Task: estimate the r2SCAN result for Ni4Pt5 in C2/m, no. 12.
Answer: density 16.61 g/cm³, energy above competing phases 39 meV/atom, cohesive energy 5.31 eV/atom and states at Fermi level 1.07 per eV per atom

Q: What does r2SCAN give for SrY2PO2N3 in Fmm2, no. 42?
A: The density is 5.46 g/cm³, the energy above competing phases is 26 meV/atom and the cohesive energy is 5.98 eV/atom.

Task: estimate the r2SCAN result for LaWO4 in Cmcm, no. 63 (NM calculation).
Answer: density 7.75 g/cm³, cohesive energy 6.84 eV/atom and states at Fermi level 0.222 per eV per atom

Task: estimate the r2SCAN result for TaNb2N3 in P-6m2, no. 187.
Answer: density 10.44 g/cm³, cohesive energy 7.20 eV/atom and states at Fermi level 0.05 per eV per atom

Task: estimate the r2SCAN result for PbHf24Si7O64 in P1, no. 1.
Answer: density 9.23 g/cm³, energy above competing phases 68 meV/atom and cohesive energy 7.37 eV/atom

Q: What does r2SCAN+rVV10 give for Cd9Te7Se2 in F-43m?
A: The density is 5.75 g/cm³, the energy above competing phases is 53 meV/atom and the cohesive energy is 2.45 eV/atom.

Task: estimate the r2SCAN result for Au2MoO4 in P4/nbm, no. 125.
Answer: density 8.59 g/cm³, energy above competing phases 133 meV/atom and cohesive energy 4.49 eV/atom

Q: What does r2SCAN+rVV10 give for TlLaTe2 in R-3m, no. 166?
A: The density is 6.65 g/cm³, the energy above competing phases is -2 meV/atom and the cohesive energy is 4.22 eV/atom.